According to r2SCAN+rVV10, C20H18S2 (Cmc21) has an electron occupation of the 2p subshell per carbon atom of 3.1, an electron occupation of the 1s subshell per hydrogen atom of 0.7, a band center ε_1s − E_VBM of occupied H states of -5.99 eV, an electron occupation of the 3p subshell per sulfur atom of 4.1 and a band center ε_3p − E_VBM of occupied S states of -2.96 eV.
According to DFT-r2SCAN, Ca2Pt4CuSi3 (P-4m2) has an electron occupation of the 5d subshell per platinum atom of 9.1, an occupied Pt 5d band centre relative to EF of -4.17 eV, an electron occupation of the 3d subshell per copper atom of 9.8, an occupied Cu 3d band centre relative to EF of -2.80 eV, an electron occupation of the 3p subshell per silicon atom of 3.1 and an occupied Si 3p band centre relative to EF of -4.10 eV.
According to DFT-r2SCAN, IrZnIn (Pmmm) has an electron occupation of the 5p subshell per indium atom of 2.2 and an occupied In 5p band centre relative to EF of -4.09 eV.
At the r2SCAN+rVV10 level, C8H17ClF2N3O2P (P-1) shows an electron occupation of the 2p subshell per oxygen atom of 4.8, a band center ε_2p − E_VBM of occupied O states of -2.68 eV, an electron occupation of the 2p subshell per nitrogen atom of 4.1, a band center ε_2p − E_VBM of occupied N states of -4.41 eV, an electron occupation of the 3p subshell per chlorine atom of 5.0 and a band center ε_3p − E_VBM of occupied Cl states of -2.80 eV.
According to DFT-r2SCAN, Sc5ZrPd6 (Immm) has an electron occupation of the 3d subshell per scandium atom of 1.7, an occupied Sc 3d band centre relative to EF of -2.46 eV, an electron occupation of the 4d subshell per zirconium atom of 3.0, an occupied Zr 4d band centre relative to EF of -2.73 eV, an electron occupation of the 4d subshell per palladium atom of 9.3 and an occupied Pd 4d band centre relative to EF of -3.77 eV.
According to DFT-r2SCAN, Hf3TiAs4 (P3m1) has an electron occupation of the 5d subshell per hafnium atom of 3.1, an electron occupation of the 3d subshell per titanium atom of 2.9, an occupied Ti 3d band centre relative to EF of -2.47 eV, an electron occupation of the 4s subshell per arsenic atom of 1.5, an occupied As 4s band centre relative to EF of -12.04 eV and an electron occupation of the 4p subshell per arsenic atom of 3.8.
At the DFT-r2SCAN level, LaY3Ni8 (R3m) shows an electron occupation of the 3d subshell per nickel atom of 8.8 and an occupied Ni 3d band centre relative to EF of -1.89 eV.
At the r2SCAN+rVV10 level, UCl3·6H2O (P2/c) shows an electron occupation of the 6d subshell per uranium atom of 1.1, a band center ε_6d − E_VBM of occupied U states of -7.04 eV, an electron occupation of the 5f subshell per uranium atom of 3.2, a band center ε_5f − E_VBM of occupied U states of -0.04 eV, an electron occupation of the 2p subshell per oxygen atom of 4.9 and a band center ε_2p − E_VBM of occupied O states of -7.89 eV.
According to DFT-r2SCAN, Y2Ni4InSi3 (P-4m2) has an electron occupation of the 5p subshell per indium atom of 2.3, an occupied In 5p band centre relative to EF of -3.80 eV, an electron occupation of the 3p subshell per silicon atom of 3.1 and an occupied Si 3p band centre relative to EF of -3.49 eV.
According to DFT-r2SCAN, LaMnSi2 (Pnma) has an electron occupation of the 3p subshell per silicon atom of 3.0 and an occupied Si 3p band centre relative to EF of -3.32 eV.
At the DFT-r2SCAN level, LaNb6Sn6 (P6/mmm) shows an electron occupation of the 5d subshell per lanthanum atom of 2.4, an occupied La 5d band centre relative to EF of -1.99 eV, an electron occupation of the 4f subshell per lanthanum atom of 0.1, an occupied La 4f band centre relative to EF of -1.73 eV, an electron occupation of the 4d subshell per niobium atom of 4.3 and an occupied Nb 4d band centre relative to EF of -1.86 eV.
According to r2SCAN+U, AlCrSbO6 (P4_2nm) has an electron occupation of the 3p subshell per aluminum atom of 0.6, a band center ε_3p − E_VBM of occupied Al states of -4.42 eV, an electron occupation of the 3d subshell per chromium atom of 3.9, a band center ε_3d − E_VBM of occupied Cr states of -3.07 eV, an electron occupation of the 5s subshell per antimony atom of 0.7 and a band center ε_5s − E_VBM of occupied Sb states of -8.54 eV.
According to DFT-r2SCAN, Pd3Cd2In2 (R-3m) has an electron occupation of the 4d subshell per palladium atom of 9.4, an occupied Pd 4d band centre relative to EF of -3.17 eV, an electron occupation of the 4d subshell per cadmium atom of 10, an occupied Cd 4d band centre relative to EF of -8.97 eV, an electron occupation of the 5s subshell per indium atom of 1.2 and an occupied In 5s band centre relative to EF of -6.02 eV.
At the DFT-r2SCAN level, Ti2NiP5 (Pnma) shows an electron occupation of the 3d subshell per titanium atom of 3.0, an occupied Ti 3d band centre relative to EF of -2.48 eV, an electron occupation of the 3d subshell per nickel atom of 8.8, an occupied Ni 3d band centre relative to EF of -2.75 eV, an electron occupation of the 3p subshell per phosphorus atom of 3.6 and an occupied P 3p band centre relative to EF of -4.35 eV.
At the DFT-r2SCAN level, BaCaSn3 (Cmcm) shows an electron occupation of the 5p subshell per barium atom of 6.0, an occupied Ba 5p band centre relative to EF of -14.03 eV, an electron occupation of the 5s subshell per tin atom of 1.6, an occupied Sn 5s band centre relative to EF of -7.18 eV, an electron occupation of the 5p subshell per tin atom of 3.2 and an occupied Sn 5p band centre relative to EF of -2.15 eV.
At the r2SCAN+rVV10 level, C8H32N4O16P4 (P-1) shows an electron occupation of the 2p subshell per carbon atom of 2.9, a band center ε_2p − E_VBM of occupied C states of -4.41 eV, an electron occupation of the 1s subshell per hydrogen atom of 0.5, a band center ε_1s − E_VBM of occupied H states of -5.10 eV, an electron occupation of the 3p subshell per phosphorus atom of 1.2 and a band center ε_3p − E_VBM of occupied P states of -5.21 eV.
According to DFT-r2SCAN, ordered Zr0.5Ti0.5Cr2 (P-3m1) has an electron occupation of the 4d subshell per zirconium atom of 3.1, an occupied Zr 4d band centre relative to EF of -1.71 eV, an electron occupation of the 3d subshell per titanium atom of 2.8, an occupied Ti 3d band centre relative to EF of -1.41 eV, an electron occupation of the 3d subshell per chromium atom of 5.2 and an occupied Cr 3d band centre relative to EF of -1.74 eV.
At the DFT-r2SCAN level, Li2Tl2IrO6 (C2/m) shows an electron occupation of the 2p subshell per oxygen atom of 4.9 and an occupied O 2p band centre relative to EF of -3.76 eV.
According to DFT-r2SCAN, CaLa2Au6 (P6/mmm) has an electron occupation of the 5d subshell per lanthanum atom of 2.2, an occupied La 5d band centre relative to EF of -2.87 eV, an electron occupation of the 4f subshell per lanthanum atom of 0.2, an occupied La 4f band centre relative to EF of -2.37 eV, an electron occupation of the 5d subshell per gold atom of 9.7 and an occupied Au 5d band centre relative to EF of -4.64 eV.
According to r2SCAN+U, CsPuF4 (Pnma) has an electron occupation of the 5p subshell per cesium atom of 5.9, a band center ε_5p − E_VBM of occupied Cs states of -8.61 eV, an electron occupation of the 6d subshell per plutonium atom of 0.9, a band center ε_6d − E_VBM of occupied Pu states of -6.06 eV, an electron occupation of the 5f subshell per plutonium atom of 5.1 and a band center ε_5f − E_VBM of occupied Pu states of -0.91 eV.
According to r2SCAN+rVV10, C11H12CoN2O4 (P-1) has an electron occupation of the 2p subshell per nitrogen atom of 3.6, a band center ε_2p − E_VBM of occupied N states of -6.23 eV, an electron occupation of the 1s subshell per hydrogen atom of 0.7, a band center ε_1s − E_VBM of occupied H states of -6.43 eV, an electron occupation of the 3d subshell per cobalt atom of 7.2 and a band center ε_3d − E_VBM of occupied Co states of -1.76 eV.
At the DFT-r2SCAN level, ScRuAl (Pnma) shows an electron occupation of the 3d subshell per scandium atom of 1.7, an occupied Sc 3d band centre relative to EF of -2.16 eV, an electron occupation of the 4d subshell per ruthenium atom of 7.7, an occupied Ru 4d band centre relative to EF of -2.18 eV, an electron occupation of the 3p subshell per aluminum atom of 2.1 and an occupied Al 3p band centre relative to EF of -3.21 eV.
At the DFT-r2SCAN level, Ca2PdIn6 (P-3m1) shows an electron occupation of the 4d subshell per palladium atom of 9.4, an occupied Pd 4d band centre relative to EF of -3.18 eV, an electron occupation of the 5s subshell per indium atom of 1.2, an occupied In 5s band centre relative to EF of -5.41 eV, an electron occupation of the 5p subshell per indium atom of 2.2 and an occupied In 5p band centre relative to EF of -2.84 eV.
At the r2SCAN+rVV10 level, C12H10N4O2 (P21/c) shows an electron occupation of the 2p subshell per carbon atom of 2.6, a band center ε_2p − E_VBM of occupied C states of -4.97 eV, an electron occupation of the 1s subshell per hydrogen atom of 0.7, a band center ε_1s − E_VBM of occupied H states of -6.03 eV, an electron occupation of the 2p subshell per oxygen atom of 4.6 and a band center ε_2p − E_VBM of occupied O states of -3.12 eV.